Relaxed structures from a DFT study of Se on Si's site at the Frank partial of interstitial type in Si (Fd-3m)

They can include metastable forms and reference structures, such as a clean host or a free molecule. Learned potentials proposed many of the starting structures, and made any amorphous part.

The defect in the dipole's cell (SeSi623, charge +2), relaxed in r2SCAN:
624
Lattice="20.0514 -20.3168 -0.0005 20.2121 20.3168 -0.0013 0 0 15.3992" pbc="T T T"
Si 25.358 -12.398 0.019
Si 18.651 -9.752 0.019
Si 14.12 -9.155 0.006
Si 20.9 -9.008 0.037
Si 14.135 -6.764 0.043
Si 25.561 6.79 0.037
Si 18.797 9.02 0.036
Si 25.58 9.183 0.001
Si 21.045 9.77 0.015
Si 14.333 12.398 0.017
Si 25.369 -10.055 0.054
Si 27.655 -9.533 0.097
Si 27.645 -7.152 0.109
Si 20.921 -6.657 0.075
Si 29.909 -6.577 0.117
Si 23.201 -5.975 0.092
Si 16.37 -5.894 0.066
Si 23.24 -3.598 0.129
Si 16.382 -3.515 0.114
Si 25.532 -2.905 0.148
Si 11.799 -2.81 0.119
Si 18.662 -2.736 0.122
Si 21.039 2.75 0.119
Si 27.914 2.831 0.106
Si 23.318 3.532 0.108
Si 16.452 3.604 0.134
Si 23.329 5.912 0.061
Si 16.495 5.979 0.095
Si 9.777 6.557 0.128
Si 18.773 6.669 0.074
Si 12.041 7.138 0.114
Si 12.036 9.52 0.095
Si 14.319 10.053 0.055
Si 29.922 -4.18 0.155
Si 25.566 -0.481 0.239
Si 18.715 -0.365 0.183
Si 20.994 0.378 0.179
Si 14.166 2.894 0.163
Si 9.758 4.161 0.174
Si 14.176 0.474 0.275
Si 11.914 -0.294 0.425
Si 27.86 0.307 0.353
Si 8.297 -1.339 1.472
Se 31.481 1.483 1.546
Si 6.009 -1.137 1.599
Si 35.813 -1.938 1.747
Si 33.687 -1.103 1.68
Si 5.951 1.125 1.657
Si 33.799 1.159 1.66
Si 3.841 1.956 1.742
Si 37.82 1.991 1.742
Si 22.084 18.348 1.735
Si 19.751 -19.146 1.755
Si 17.569 -15.985 1.845
Si 6.384 -4.767 1.841
Si 8.502 -3.633 1.841
Si 22.128 16.006 1.836
Si 19.937 19.16 1.755
Si 24.119 -16.062 1.872
Si 19.765 -15.197 1.86
Si 26.442 -13.255 1.943
Si 13.1 -13.151 1.881
Si 19.759 -12.866 1.901
Si 15.287 -12.205 1.896
Si 21.994 -12.141 1.92
Si 15.281 -9.852 1.93
Si 10.809 -9.565 1.895
Si 17.51 -9.007 1.948
Si 10.855 -7.187 1.889
Si 33.325 -4.741 1.901
Si 35.616 -4.245 1.87
Si 31.225 3.844 1.907
Si 6.364 4.737 1.899
Si 33.377 4.846 1.863
Si 28.835 7.224 1.892
Si 22.194 9.031 1.943
Si 28.886 9.603 1.893
Si 24.421 9.889 1.922
Si 17.704 12.153 1.917
Si 24.43 12.246 1.886
Si 19.938 12.882 1.896
Si 13.245 13.248 1.945
Si 26.612 13.224 1.866
Si 19.934 15.213 1.854
Si 28.738 -10.447 2.026
Si 22.013 -9.806 1.959
Si 24.289 -9.182 1.981
Si 30.995 -7.502 2.03
Si 24.309 -6.818 2.014
Si 17.521 -6.647 1.987
Si 26.592 -6.205 2.037
Si 12.977 -6.026 1.972
Si 19.784 -5.877 2.003
Si 12.967 -3.59 2.034
Si 19.814 -3.514 2.042
Si 15.228 -2.734 2.046
Si 24.476 2.747 2.036
Si 19.885 3.53 2.04
Si 26.735 3.609 2.022
Si 19.916 5.893 2.001
Si 26.72 6.05 1.963
Si 13.107 6.205 2.042
Si 22.177 6.669 1.982
Si 15.387 6.825 2.016
Si 8.695 7.491 2.038
Si 15.408 9.189 1.981
Si 17.683 9.817 1.958
Si 10.953 10.435 2.024
Si 26.63 -3.794 2.067
Si 28.914 -3.152 2.115
Si 22.103 -2.788 2.056
Si 22.148 -0.412 2.1
Si 17.575 0.423 2.115
Si 24.428 0.35 2.142
Si 17.597 2.799 2.061
Si 10.792 3.155 2.134
Si 13.071 3.798 2.078
Si 15.306 -0.339 2.172
Si 28.852 -0.696 2.375
Si 10.875 0.718 2.424
Si 8.823 -0.069 3.336
Si 30.859 0.095 3.402
Si 5.032 -1.927 3.546
Si 32.532 -1.577 3.626
Si 7.15 1.595 3.578
Si 34.702 1.976 3.617
Si 20.759 -18.34 3.687
Si 2.877 -1.159 3.65
Si 36.834 -1.142 3.67
Si 2.844 1.153 3.668
Si 36.843 1.17 3.663
Si 18.922 18.351 3.679
Si 20.836 -15.998 3.781
Si 23.053 -15.262 3.8
Si 16.495 -15.208 3.782
Si 16.443 -12.888 3.819
Si 23.081 -12.948 3.842
Si 18.656 -12.089 3.831
Si 11.957 -10.213 3.823
Si 9.705 -6.536 3.804
Si 5.18 -4.217 3.757
Si 9.726 -4.146 3.788
Si 32.238 -3.876 3.818
Si 7.445 3.879 3.82
Si 29.953 4.189 3.843
Si 34.538 4.264 3.788
Si 29.991 6.588 3.807
Si 32.129 7.741 3.81
Si 25.58 9.182 3.849
Si 27.737 10.254 3.818
Si 21.05 12.11 3.824
Si 27.783 12.619 3.797
Si 23.262 12.919 3.807
Si 16.612 12.958 3.838
Si 23.224 15.24 3.766
Si 16.642 15.273 3.797
Si 18.859 16.009 3.775
Si 25.361 -12.394 3.868
Si 25.373 -10.051 3.904
Si 18.654 -9.749 3.87
Si 27.658 -9.525 3.946
Si 14.12 -9.153 3.858
Si 20.903 -9.005 3.888
Si 14.135 -6.763 3.894
Si 20.924 -6.655 3.924
Si 23.203 -5.971 3.942
Si 16.37 -5.893 3.916
Si 23.329 5.912 3.909
Si 16.495 5.98 3.944
Si 18.773 6.669 3.923
Si 25.562 6.788 3.886
Si 18.797 9.02 3.885
Si 12.037 9.52 3.946
Si 21.045 9.77 3.864
Si 14.32 10.051 3.905
Si 14.335 12.395 3.869
Si 27.652 -7.142 3.96
Si 29.916 -6.566 3.969
Si 29.93 -4.167 4.011
Si 23.244 -3.595 3.977
Si 16.383 -3.514 3.964
Si 25.534 -2.892 4.001
Si 11.798 -2.81 3.969
Si 18.662 -2.736 3.971
Si 18.72 -0.364 4.028
Si 21.002 0.379 4.021
Si 21.04 2.75 3.967
Si 27.892 2.83 3.962
Si 14.166 2.894 4.012
Si 23.319 3.531 3.955
Si 16.452 3.604 3.983
Si 9.758 4.161 4.024
Si 9.777 6.557 3.978
Si 12.041 7.138 3.964
Si 25.533 -0.472 4.104
Si 14.175 0.473 4.124
Si 27.795 0.308 4.237
Si 11.914 -0.295 4.274
Si 8.295 -1.338 5.323
Si 31.417 1.4 5.355
Si 6.006 -1.137 5.451
Si 33.753 -1.109 5.539
Si 5.949 1.124 5.509
Si 33.695 1.152 5.486
Si 19.755 -19.149 5.611
Si 35.856 -1.949 5.603
Si 3.839 1.955 5.595
Si 37.825 1.988 5.606
Si 22.082 18.347 5.583
Si 19.933 19.157 5.603
Si 24.119 -16.062 5.722
Si 17.574 -15.987 5.701
Si 19.768 -15.198 5.712
Si 13.09 -13.183 5.731
Si 15.274 -12.216 5.746
Si 10.808 -9.564 5.747
Si 10.855 -7.186 5.74
Si 6.384 -4.766 5.691
Si 33.33 -4.73 5.746
Si 35.625 -4.249 5.721
Si 8.502 -3.633 5.691
Si 31.204 3.688 5.727
Si 6.364 4.737 5.748
Si 33.32 4.811 5.712
Si 28.836 7.222 5.746
Si 28.887 9.602 5.742
Si 24.43 12.246 5.736
Si 19.938 12.882 5.746
Si 26.611 13.225 5.717
Si 19.934 15.213 5.705
Si 22.129 16.005 5.686
Si 26.443 -13.254 5.793
Si 19.76 -12.867 5.753
Si 21.995 -12.142 5.771
Si 15.277 -9.86 5.78
Si 22.012 -9.807 5.809
Si 24.287 -9.184 5.831
Si 17.506 -9.01 5.798
Si 17.52 -6.65 5.837
Si 12.977 -6.026 5.822
Si 19.916 5.893 5.85
Si 26.718 6.052 5.815
Si 22.177 6.669 5.83
Si 22.194 9.031 5.792
Si 15.409 9.188 5.831
Si 17.683 9.818 5.807
Si 24.421 9.888 5.772
Si 17.704 12.154 5.767
Si 13.249 13.257 5.79
Si 28.74 -10.444 5.874
Si 30.999 -7.498 5.88
Si 24.306 -6.821 5.864
Si 26.586 -6.207 5.887
Si 19.783 -5.879 5.852
Si 26.62 -3.8 5.918
Si 12.966 -3.59 5.884
Si 19.813 -3.516 5.891
Si 22.102 -2.787 5.905
Si 15.227 -2.733 5.896
Si 24.469 2.749 5.888
Si 17.597 2.799 5.909
Si 19.885 3.53 5.889
Si 26.727 3.615 5.879
Si 13.071 3.797 5.928
Si 13.108 6.204 5.891
Si 15.388 6.824 5.866
Si 8.695 7.493 5.887
Si 10.954 10.439 5.873
Si 28.899 -3.16 5.969
Si 22.132 -0.411 5.956
Si 15.306 -0.339 6.019
Si 17.574 0.423 5.961
Si 24.401 0.352 6
Si 10.792 3.154 5.983
Si 28.825 -0.718 6.244
Si 10.876 0.717 6.274
Si 8.824 -0.07 7.186
Si 30.864 0.076 7.172
Si 5.027 -1.928 7.398
Si 32.532 -1.588 7.44
Si 7.15 1.594 7.428
Si 34.66 1.952 7.432
Si 20.757 -18.342 7.544
Si 2.87 -1.161 7.502
Si 36.849 -1.142 7.528
Si 2.842 1.152 7.521
Si 36.811 1.172 7.514
Si 18.932 18.351 7.538
Si 20.837 -16 7.632
Si 16.476 -15.218 7.628
Si 5.18 -4.217 7.608
Si 9.726 -4.146 7.639
Si 34.52 4.242 7.623
Si 27.784 12.618 7.646
Si 23.224 15.24 7.617
Si 16.643 15.269 7.649
Si 18.858 16.009 7.626
Si 23.053 -15.263 7.65
Si 16.437 -12.897 7.666
Si 23.081 -12.95 7.692
Si 25.36 -12.395 7.718
Si 18.649 -12.093 7.68
Si 11.956 -10.22 7.672
Si 18.651 -9.753 7.719
Si 14.117 -9.156 7.707
Si 20.899 -9.008 7.737
Si 14.133 -6.765 7.743
Si 9.705 -6.536 7.655
Si 32.244 -3.877 7.667
Si 7.445 3.879 7.669
Si 29.957 4.184 7.66
Si 29.988 6.573 7.66
Si 25.56 6.79 7.737
Si 32.123 7.734 7.655
Si 18.798 9.02 7.735
Si 25.579 9.183 7.7
Si 21.046 9.769 7.715
Si 27.738 10.253 7.668
Si 21.05 12.11 7.675
Si 14.335 12.399 7.716
Si 23.262 12.918 7.657
Si 16.613 12.955 7.69
Si 25.372 -10.052 7.753
Si 27.657 -9.527 7.795
Si 27.651 -7.145 7.807
Si 20.92 -6.658 7.774
Si 29.915 -6.567 7.818
Si 23.199 -5.973 7.791
Si 16.368 -5.895 7.765
Si 23.239 -3.598 7.827
Si 16.381 -3.516 7.813
Si 25.525 -2.891 7.849
Si 11.799 -2.81 7.819
Si 18.659 -2.737 7.819
Si 21.035 2.751 7.818
Si 27.895 2.831 7.811
Si 23.313 3.533 7.806
Si 16.453 3.603 7.833
Si 23.327 5.913 7.759
Si 16.496 5.979 7.794
Si 9.777 6.557 7.827
Si 18.774 6.669 7.773
Si 12.041 7.137 7.812
Si 12.038 9.518 7.793
Si 14.32 10.054 7.753
Si 29.934 -4.171 7.856
Si 18.709 -0.365 7.878
Si 20.982 0.379 7.87
Si 14.167 2.894 7.862
Si 9.758 4.16 7.874
Si 25.519 -0.469 7.953
Si 14.178 0.473 7.974
Si 11.916 -0.295 8.123
Si 27.777 0.311 8.09
Si 8.294 -1.339 9.172
Si 31.377 1.364 9.156
Si 6.006 -1.137 9.3
Si 33.663 1.147 9.321
Si 35.842 -1.95 9.447
Si 33.736 -1.114 9.366
Si 5.95 1.124 9.36
Si 3.839 1.954 9.446
Si 22.08 18.347 9.44
Si 19.74 -19.148 9.463
Si 17.566 -15.991 9.546
Si 6.384 -4.769 9.542
Si 8.501 -3.634 9.541
Si 37.806 1.984 9.452
Si 33.307 4.795 9.549
Si 22.129 16.006 9.536
Si 19.931 19.158 9.463
Si 24.119 -16.064 9.572
Si 19.761 -15.201 9.56
Si 26.442 -13.256 9.642
Si 13.084 -13.195 9.574
Si 19.757 -12.87 9.601
Si 15.267 -12.223 9.593
Si 21.991 -12.145 9.62
Si 15.273 -9.866 9.628
Si 10.807 -9.565 9.595
Si 17.502 -9.014 9.646
Si 10.855 -7.187 9.589
Si 33.326 -4.736 9.595
Si 35.621 -4.25 9.57
Si 31.192 3.658 9.551
Si 6.364 4.736 9.598
Si 28.834 7.222 9.591
Si 22.194 9.031 9.643
Si 28.886 9.6 9.593
Si 24.421 9.889 9.623
Si 17.704 12.152 9.618
Si 24.43 12.246 9.587
Si 19.938 12.881 9.597
Si 26.613 13.222 9.568
Si 13.247 13.254 9.64
Si 19.935 15.213 9.555
Si 28.738 -10.449 9.722
Si 22.009 -9.81 9.658
Si 24.285 -9.187 9.68
Si 30.999 -7.507 9.724
Si 24.302 -6.824 9.712
Si 17.516 -6.653 9.686
Si 26.583 -6.212 9.734
Si 12.977 -6.026 9.671
Si 19.778 -5.882 9.701
Si 12.967 -3.591 9.734
Si 19.807 -3.519 9.74
Si 15.228 -2.734 9.746
Si 24.463 2.748 9.738
Si 19.886 3.53 9.741
Si 26.722 3.613 9.723
Si 19.916 5.894 9.702
Si 26.717 6.051 9.665
Si 13.108 6.205 9.741
Si 22.178 6.669 9.683
Si 15.388 6.825 9.716
Si 8.694 7.489 9.736
Si 15.409 9.189 9.68
Si 17.683 9.817 9.657
Si 10.954 10.432 9.721
Si 26.615 -3.804 9.762
Si 28.895 -3.167 9.808
Si 22.093 -2.791 9.752
Si 22.111 -0.414 9.801
Si 17.575 0.423 9.816
Si 24.37 0.351 9.838
Si 17.597 2.799 9.761
Si 10.793 3.154 9.833
Si 13.072 3.798 9.778
Si 15.307 -0.339 9.872
Si 28.818 -0.725 10.077
Si 10.877 0.717 10.123
Si 8.825 -0.07 11.034
Si 30.855 0.073 11.017
Si 5.03 -1.928 11.248
Si 32.522 -1.59 11.275
Si 7.153 1.594 11.277
Si 34.634 1.946 11.27
Si 20.751 -18.343 11.392
Si 2.874 -1.16 11.354
Si 36.823 -1.142 11.378
Si 2.838 1.153 11.371
Si 36.79 1.172 11.363
Si 18.913 18.352 11.392
Si 20.833 -16.001 11.48
Si 23.05 -15.265 11.499
Si 16.471 -15.221 11.474
Si 23.077 -12.952 11.541
Si 16.433 -12.9 11.512
Si 18.646 -12.097 11.528
Si 11.955 -10.22 11.519
Si 9.706 -6.537 11.504
Si 5.179 -4.217 11.457
Si 9.726 -4.147 11.489
Si 32.234 -3.879 11.516
Si 7.446 3.879 11.519
Si 29.958 4.177 11.491
Si 34.514 4.238 11.46
Si 29.99 6.569 11.503
Si 32.122 7.733 11.498
Si 27.74 10.249 11.521
Si 21.049 12.111 11.525
Si 27.785 12.615 11.499
Si 23.261 12.919 11.508
Si 16.612 12.956 11.54
Si 23.224 15.241 11.467
Si 16.643 15.27 11.495
Si 18.858 16.01 11.476
Si 25.357 -12.399 11.567
Si 25.368 -10.057 11.602
Si 18.647 -9.756 11.568
Si 27.654 -9.535 11.643
Si 14.117 -9.157 11.555
Si 20.896 -9.012 11.586
Si 14.134 -6.765 11.592
Si 20.915 -6.662 11.622
Si 23.193 -5.981 11.639
Si 16.369 -5.895 11.615
Si 23.329 5.912 11.612
Si 16.495 5.98 11.644
Si 18.773 6.669 11.624
Si 25.562 6.789 11.588
Si 18.797 9.02 11.586
Si 25.58 9.182 11.552
Si 12.037 9.519 11.644
Si 21.045 9.77 11.565
Si 14.32 10.051 11.603
Si 14.334 12.395 11.564
Si 27.645 -7.156 11.653
Si 29.912 -6.584 11.66
Si 29.924 -4.193 11.691
Si 23.23 -3.605 11.673
Si 16.381 -3.515 11.664
Si 25.513 -2.905 11.693
Si 11.799 -2.81 11.669
Si 18.66 -2.737 11.671
Si 18.715 -0.366 11.735
Si 20.993 0.378 11.73
Si 21.039 2.75 11.671
Si 27.89 2.828 11.656
Si 14.166 2.894 11.712
Si 23.317 3.532 11.66
Si 16.453 3.604 11.683
Si 9.759 4.161 11.724
Si 9.777 6.557 11.677
Si 12.041 7.137 11.663
Si 25.479 -0.48 11.779
Si 14.176 0.474 11.824
Si 27.718 0.3 11.887
Si 11.915 -0.295 11.974
Si 8.298 -1.339 13.022
Si 31.361 1.407 12.98
Si 6.01 -1.137 13.149
Si 33.705 -1.108 13.213
Si 5.953 1.124 13.207
Si 33.643 1.154 13.172
Si 19.734 -19.148 13.313
Si 35.822 -1.948 13.307
Si 3.843 1.955 13.292
Si 37.797 1.984 13.297
Si 22.078 18.348 13.288
Si 19.929 19.158 13.309
Si 24.119 -16.063 13.421
Si 17.564 -15.991 13.391
Si 19.76 -15.203 13.409
Si 13.085 -13.185 13.419
Si 19.753 -12.873 13.449
Si 15.271 -12.218 13.441
Si 10.809 -9.568 13.444
Si 10.855 -7.189 13.439
Si 6.384 -4.767 13.391
Si 33.33 -4.742 13.433
Si 35.621 -4.251 13.418
Si 8.502 -3.634 13.39
Si 31.191 3.694 13.402
Si 6.364 4.737 13.448
Si 33.315 4.808 13.39
Si 28.845 7.21 13.443
Si 28.891 9.593 13.446
Si 24.43 12.246 13.436
Si 19.937 12.883 13.447
Si 26.612 13.225 13.417
Si 19.933 15.214 13.405
Si 22.127 16.006 13.387
Si 26.442 -13.255 13.492
Si 21.987 -12.151 13.469
Si 15.275 -9.863 13.477
Si 22.002 -9.818 13.508
Si 24.275 -9.201 13.53
Si 17.504 -9.012 13.496
Si 17.518 -6.651 13.536
Si 12.977 -6.027 13.521
Si 26.723 6.051 13.517
Si 22.177 6.669 13.532
Si 22.194 9.031 13.493
Si 15.408 9.189 13.531
Si 17.683 9.818 13.508
Si 24.421 9.889 13.472
Si 17.703 12.154 13.468
Si 13.246 13.248 13.488
Si 28.738 -10.447 13.573
Si 30.996 -7.504 13.576
Si 24.285 -6.844 13.561
Si 26.562 -6.248 13.582
Si 19.781 -5.881 13.552
Si 26.573 -3.855 13.609
Si 12.967 -3.591 13.584
Si 19.812 -3.517 13.592
Si 28.841 -3.258 13.641
Si 22.101 -2.791 13.605
Si 15.228 -2.734 13.596
Si 24.476 2.747 13.592
Si 17.597 2.799 13.611
Si 19.885 3.53 13.591
Si 26.735 3.614 13.574
Si 13.071 3.798 13.628
Si 19.916 5.893 13.551
Si 13.108 6.205 13.591
Si 15.387 6.825 13.566
Si 8.694 7.491 13.587
Si 10.953 10.434 13.572
Si 22.134 -0.415 13.663
Si 15.306 -0.339 13.722
Si 17.574 0.423 13.666
Si 24.408 0.35 13.705
Si 10.793 3.155 13.683
Si 28.689 -0.841 13.799
Si 10.877 0.718 13.973
Si 30.766 -0.197 14.493
Si 8.825 -0.069 14.884
Si 5.032 -1.928 15.095
Si 32.508 -1.629 15.142
Si 7.152 1.595 15.127
Si 34.634 1.974 15.102
Si 20.759 -18.341 15.234
Si 2.877 -1.16 15.2
Si 36.825 -1.138 15.225
Si 2.844 1.153 15.216
Si 36.792 1.176 15.219
Si 18.915 18.355 15.24
Si 20.835 -16 15.329
Si 23.051 -15.264 15.349
Si 16.483 -15.213 15.323
Si 5.18 -4.216 15.306
Si 9.726 -4.147 15.338
Si 34.52 4.263 15.305
Si 27.784 12.617 15.345
Si 23.224 15.241 15.316
Si 16.639 15.273 15.348
Si 18.855 16.011 15.326
Si 23.079 -12.951 15.391
Si 16.437 -12.892 15.362
Si 18.651 -12.092 15.378
Si 11.958 -10.217 15.371
Si 9.706 -6.537 15.354
Si 32.238 -3.916 15.364
Si 7.445 3.879 15.369
Si 29.979 4.17 15.36
Si 30 6.573 15.368
Si 32.133 7.736 15.351
Si 27.738 10.253 15.367
Si 21.05 12.11 15.374
Si 23.261 12.919 15.357
Si 16.611 12.958 15.391
